First-principles data

| compound | space group | case | theory | remark | resistivity at 300 K [μΩ cm] |
|---|---|---|---|---|---|
| orthorhombic Mo₂PtB₂ | No. 71 | - | r2SCAN | - | 32.5 |
| tetragonal CaHfPt₂Al | No. 119 | - | PBEsol | - | 40.5 |
| tetragonal Nb₄Mo | No. 87 | - | PBEsol | - | 13.8 |
| hexagonal Pt₃Rh | No. 187 | - | PBEsol | doubtful | 17.6 |
| hexagonal Zr₄C₂TeSe | No. 187 | - | r2SCAN | - | 19.4 |
| hexagonal BaAgSn | No. 194 | - | PBEsol | - | 79.6 |
| orthorhombic La₂PtZn | No. 38 | - | PBEsol | - | 94.4 |
| ScTiN2 | R-3m | - | PBEsol | - | 13.1 |
| hexagonal NbPdGe | No. 186 | - | PBEsol | doubtful | 136.4 |
| hexagonal Zr₄GaN₂S | No. 187 | - | r2SCAN | - | 36.6 |
| cubic PtRhSi | No. 216 | - | r2SCAN | - | 3.4 |
| D022 TaPd₃ | - | - | r2SCAN | - | 9.9 |
| tetragonal ScTiAuGa | No. 99 | - | PBEsol | - | 35.9 |
| tetragonal LaMgPtGe₂ | No. 119 | - | r2SCAN | - | 21.6 |
| BaCaMo2N2 | P-4m2 | - | PBEsol | - | 23.1 |
| Ti3MoIr2 | Cmmm | - | PBEsol | - | 18.1 |
| orthorhombic WMoRhPt | No. 47 | - | PBEsol | - | 14.1 |
| RuIrCuAl3 | P2/m | - | PBEsol | - | 10.0 |
| rhombohedral BaCaCuGa | No. 160 | - | PBEsol | - | 57.2 |
| tetragonal LuTiSi | No. 129 | lattice parameters set to LuTiGe values | PBEsol | - | 49.9 |
| TaPd2 | Immm | - | r2SCAN | - | 16.8 |
| orthorhombic Sc₄As₃Se | No. 65 | - | r2SCAN | - | 16.6 |
| orthorhombic TiW₃ | No. 63 | - | r2SCAN | - | 11.6 |
| cubic MgTiIrRh | No. 216 | - | PBEsol | doubtful | 11.4 |
| orthorhombic WPt₂ | No. 63 | - | r2SCAN | - | 22.7 |
| rhombohedral YCu₂Al | No. 166 | - | r2SCAN | - | 12.8 |
| tetragonal HfIr₂In | No. 139 | - | r2SCAN | - | 7.7 |
| cubic CoNi₃Si₈ | No. 221 | -2.25% strain along [110], no Poisson relaxation | r2SCAN | - | 6.8 |
| CaRhNi | Imma | - | r2SCAN | - | 18.3 |
| BaCu2P2 | I4/mmm | - | r2SCAN | - | 25.8 |
| LaScRu | P4/nmm | - | r2SCAN | doubtful | 53.6 |
| tetragonal Ag₃Al₅ | No. 99 | - | r2SCAN | - | 6.4 |